{"formula": "a-SiN:H ([H] = 20 at.%, cell composition Si44N62H26)", "case": "reaction Si-N + H2O → Si-OH + H-N of one molecule with one Si-N bond, at one 1.76 Å bond picked as typical, with the attacked Si bonded to 4 N, and the leaving N to 3 Si at angles of 120° and 122° to the bond", "xc": "r²SCAN on r²SCAN+rVV10 geometries", "remark": "the same calculation in r2SCAN+rVV10 missed its lab check on reaction energies; the glass is a bond-switching model; other bonds change too; the attacked bond doesn't fully break", "reaction energy relative to the gas-phase molecule and the pristine glass (negative = exothermic) [eV]": 1.58}
{"formula": "reaction Ru(CH2CHCH2)2(cod)* → Ru(CH2CHCH2)2* + cod* on Ru(0001)", "case": "cod: 1,5-cyclooctadiene", "xc": "optB88-vdW//rev-vdW-DF2", "remark": "this method puts whole depositions too far uphill", "reaction energy with each species adsorbed separately [eV]": -2.05}
{"formula": "clean (100) surface of TiN", "case": "reaction [C4H7O]* + Mo(PhEt)2 → [C4H7O]Mo(PhEt)* + PhEt (Mo(PhEt)2 = bis(ethylbenzene)molybdenum) at a full inhibitor layer of butanal (bound by butanal → C4H7O* + ½ H2; 5.6 per nm²), less one molecule per cell,, 1.78 nm² cell", "xc": "optB88-vdW//r²SCAN+rVV10", "remark": "not checked against measurements", "ΔE_rxn (separated reactants → separated products) [eV]": 1.14}
{"formula": "reaction Ir(EtCp)(chd)* → Ir(EtCp)* + chd* on Ir(111)", "case": "chd: 1,3-cyclohexadiene", "xc": "r²SCAN+rVV10//rev-vdW-DF2", "remark": "this method puts whole depositions too far uphill", "reaction energy with each species adsorbed separately [eV]": -3.34}
{"formula": "surface reaction CH2CH_ads → CH2_ads + CH_ads at the Al-terminated (001) surface of θ-CuAl2", "xc": "rev-vdW-DF2", "remark": "not checked against measurements", "reaction energy with each species adsorbed separately [eV]": -0.34}
{"formula": "reaction AlCpCl2* → AlCpCl* + Cl* on Al/Ir-terminated IrAl(110)", "xc": "RPBE//rev-vdW-DF2", "remark": "this method puts whole depositions too far uphill", "reaction energy with each species adsorbed separately [eV]": -0.01}
{"formula": "decomposition of surface-bound CHNH2 to surface-bound CNH2 and hydrogen adatom on Co(0001)", "xc": "optB88-vdW//rev-vdW-DF2", "remark": "not checked against measurements", "reaction energy with each species adsorbed separately [eV]": -0.61}
{"formula": "a-HfO2 slab with 6.7 surface OH per nm²", "case": "reaction [C2H3O2]* + HfCp2Me2 → Me* + [C2H3O2]Hf(C5H5)2Me* (HfCp2Me2 = bis(cyclopentadienyl)dimethylhafnium) at a full inhibitor layer of acetic acid (bound by AcOH + OH* → C2H3O2* + H2O; 6.7 per nm²), less one molecule per cell,, 1.19 nm² cell", "xc": "ωB97M-V//r²SCAN+rVV10", "remark": "not checked against measurements; one patch of a glass that a learned potential made", "reaction energy from the separated reactants to the adsorbed products [eV]": 0.33}
{"formula": "the reaction RhCl(PF3)* → RhCl* + PF3* on Rh(211)", "xc": "r²SCAN+rVV10//rev-vdW-DF2", "remark": "this method puts whole depositions too far uphill; the slab's lower magnetic state isn't used", "reaction energy with each species adsorbed separately [eV]": -0.26}
{"formula": "a-SiO2 slab with 4.1 surface OH per nm²", "case": "reaction [C2H3O2]* + Mo(CO)6 → [C2H3O2]Mo(CO)5* + CO at a full inhibitor layer of acetic acid (bound by AcOH + OH* → C2H3O2* + H2O; 3.4 per nm²), 1.45 nm² cell", "xc": "r²SCAN+rVV10", "remark": "not checked against measurements; one patch of a glass that a learned potential made; the slab has a lower form", "reaction energy from the separated reactants to the adsorbed products [eV]": 0.21, "ΔE_rxn (separated reactants → separated products) [eV]": 0.41}
{"formula": "amorphous HfAl2O5", "case": "reaction Al-O + H2O → Al-OH + H-O of one molecule with one Al-O bond, at one 1.73 Å bond picked for a low transition state and for a low product, with the attacked Al bonded to 4 O, and the leaving O to 3 Al at angles of 116° and 125° to the bond", "xc": "r²SCAN on r²SCAN+rVV10 geometries", "remark": "the same calculation in r2SCAN+rVV10 missed its lab check on reaction energies; a learned potential made the glass; other bonds change too; the search is unsure in glasses with a metal; the molecule falls apart with next to no barrier; the attacked bond doesn't fully break", "reaction energy relative to the gas-phase molecule and the pristine glass (negative = exothermic) [eV]": -0.65}
{"formula": "reaction CHC* → CH* + C* on Co/Si-terminated CoSi(100) precovered with 12.8 Si per nm²", "case": "1.17 nm² cell", "xc": "r²SCAN+rVV10//rev-vdW-DF2", "remark": "not checked against measurements; the surface itself rearranges; the products may have a lower form, or attract; the slab's lower magnetic state isn't used", "reaction energy with each species adsorbed separately [eV]": 0.52}
{"formula": "bare W(110)", "case": "reaction MoOCl4 → MoOCl3* + Cl* at a full inhibitor layer of butylphosphonic acid (bound by BuPO3H2 → PC4H10O3* + ½ H2; 5.4 per nm²), less one molecule per cell,, 1.48 nm² cell", "xc": "r²SCAN+rVV10", "remark": "not checked against measurements; a product has no bond to the surface, and might desorb; the inhibitors move aside, over an unknown barrier; the reference layer relaxed to a lower form", "reaction energy from the separated reactants to the adsorbed products [eV]": -3.24}
{"formula": "Ti(0001) whose terrace holds 3.4 F atoms per nm²", "case": "etch step *TiF2 + *F → TiF3(g) (the Ti is an adatom, and takes F from the terrace), 1.19 nm² cell", "xc": "RPBE//r²SCAN+rVV10", "remark": "not checked against measurements; its electronic state is in doubt; r2SCAN+rVV10's magnetism here may be an artefact; the open-shell product is less sure", "reaction energy including product desorption [eV]": 2.69, "desorption energy (E_des) of the gas-phase product [eV]": 2.15, "desorption energy of the gaseous product relative to its most stable adsorbed state found [eV]": 2.55}
{"formula": "decomposition of surface-bound CH3N to CH3* and N* on Ru/Si-terminated CsCl-type RuSi (110)", "xc": "r²SCAN+rVV10//rev-vdW-DF2", "remark": "not checked against measurements", "reaction energy with each species adsorbed separately [eV]": 0.80}
{"formula": "Si(100)-(2×1) with H-Si-Si-H surface dimers (one H per dimer atom)", "case": "reaction Si-H* + MoO2Cl2 → Si-MoO2Cl* + HCl at a full inhibitor layer of butylphosphonic acid (bound by BuPO3H2 + H* → PC4H10O3* + H2; 5.1 per nm²), less one molecule per cell,, 1.18 nm² cell", "xc": "HSE06-D3(BJ)//r²SCAN+rVV10", "remark": "not checked against measurements; the separated products may be too high", "ΔE_rxn (separated reactants → separated products) [eV]": 0.85}
{"formula": "vitreous ZrO2", "case": "reaction Zr-O + H2O → Zr-OH + H-O of one molecule with one Zr-O bond, at one 2.02 Å bond picked as typical, with the attacked Zr bonded to 7 O, and the leaving O to 3 Zr at angles of 107° and 145° to the bond", "xc": "PBE0-D3(BJ) on r²SCAN+rVV10 geometries", "remark": "the same calculation in r2SCAN+rVV10 missed its lab check on reaction energies; a learned potential made the glass; other bonds change too; the search is unsure in glasses with a metal; the attacked bond doesn't fully break", "reaction energy relative to the gas-phase molecule and the pristine glass (negative = exothermic) [eV]": 0.30}
{"formula": "Mo(HF)NF2* → MoNF2* + HF* on the Mo/N-terminated β-Mo2N(001) surface", "xc": "optB88-vdW//rev-vdW-DF2", "remark": "this method puts whole depositions too far uphill", "reaction energy with each species adsorbed separately [eV]": 0.13}
{"formula": "the reaction NH* → H* + N* on Mo(321)", "xc": "rev-vdW-DF2", "remark": "not checked against measurements", "reaction energy with each species adsorbed separately [eV]": -0.26}
{"formula": "β-Si3N4(0001) with 6.0 NH2 and 6.0 NH per nm²", "case": "etch step (*N)2SiF2 + HF(g) + MeOH(g) → (*N)SiF3 + *NH + CH3OH(g) (HF breaking the Si-N back bond, with MeOH as the proton's relay; once the site has reacted with 1 HF; the site also has a dative bond to *NH2), 1.50 nm² cell", "xc": "rev-vdW-DF2//r²SCAN+rVV10", "remark": "not checked against measurements; other bonds change too", "E(separated products) − E(separated reactants) at the best site found [eV]": -1.27}
{"formula": "the reaction Ti(CH3)2* → Ti(CH2)(CH3)* + H* on Si-terminated C54-TiSi2(111)", "xc": "optB88-vdW//rev-vdW-DF2", "remark": "this method puts whole depositions too far uphill", "reaction energy with each species adsorbed separately [eV]": 0.05}
{"formula": "reaction Ni(tmeda)Cl2* + Si* → Ni(tmeda)Cl* + SiCl* on Ni-terminated δ-Ni2Si(100) (axes b < a < c)", "case": "tmeda: tetramethylethylenediamine", "xc": "r²SCAN+rVV10//rev-vdW-DF2", "remark": "this method puts whole depositions too far uphill; the surface itself rearranges", "reaction energy with each species adsorbed separately [eV]": -1.18}
{"formula": "scission of surface-bound AlH(CH3)2I into surface-bound AlH(CH3)I and CH3 on the Al/Sc termination of Al3Sc(111)", "xc": "r²SCAN+rVV10//rev-vdW-DF2", "remark": "this method puts whole depositions too far uphill", "reaction energy with each species adsorbed separately [eV]": -0.14}
{"formula": "clean Si0.75Ge0.25(001)-2×1, strained to the lattice of Si (−1.0%)", "case": "reaction AsH3(g) → AsH2* + H* (dissociative adsorption) at the two atoms of one dimer (bare Ge and bare Ge), 2.36 nm² cell", "xc": "RPBE//r²SCAN+rVV10", "remark": "not checked against measurements; one random arrangement of the alloy", "energy of reaction, from isolated reactants to product [eV]": -1.05}
{"formula": "the reaction WOF4* → WF4* + O* on Si-terminated tetragonal WSi2(112)", "xc": "rev-vdW-DF2", "remark": "this method puts whole depositions too far uphill; the surface itself rearranges", "reaction energy with each species adsorbed separately [eV]": -0.56}
{"formula": "reaction CH3CH* → CH3C* + H* on Si-terminated ZrSi2(021) (axes c < a < b)", "xc": "rev-vdW-DF2", "remark": "not checked against measurements", "reaction energy with each species adsorbed separately [eV]": -0.27}
{"formula": "SiF3CH3* → CH3* + SiF3* reaction on silicon-terminated PtSi(011) (axes b < a < c)", "xc": "rev-vdW-DF2", "remark": "not checked against measurements", "reaction energy with each species adsorbed separately [eV]": -1.08}
{"formula": "the reaction AlH(CH3)2Cl* → AlH(CH3)2* + Cl* on Al/Ni-terminated NiAl(110)", "xc": "RPBE//rev-vdW-DF2", "remark": "this method puts whole depositions too far uphill", "reaction energy with each species adsorbed separately [eV]": -0.13}
{"formula": "NH3* + I* -> NH2* + HI* on Ni/Si-terminated NiSi (111)", "xc": "optB88-vdW//rev-vdW-DF2", "remark": "not checked against measurements", "reaction energy with each species adsorbed separately [eV]": 1.35}
{"formula": "reaction of Al(CH3CH(CH2)CH3)2* with TaF5* to form Al(CH3CH(CH2)CH3)2F* and TaF4* on Al-terminated Al3Ta(110)", "xc": "optB88-vdW//rev-vdW-DF2", "remark": "this method puts whole depositions too far uphill", "reaction energy with each species adsorbed separately [eV]": -0.78}
{"formula": "reaction Al(EtCp)I* → AlI* + (EtCp)* on Al/Co-terminated CoAl(110)", "xc": "optB88-vdW//rev-vdW-DF2", "remark": "this method puts whole depositions too far uphill", "reaction energy with each species adsorbed separately [eV]": 0.05}
{"formula": "reaction Ni(NO)* → Ni* + NO* on Si-terminated NiSi2(111)", "xc": "rev-vdW-DF2", "remark": "this method puts whole depositions too far uphill; the surface itself rearranges", "reaction energy with each species adsorbed separately [eV]": -0.19}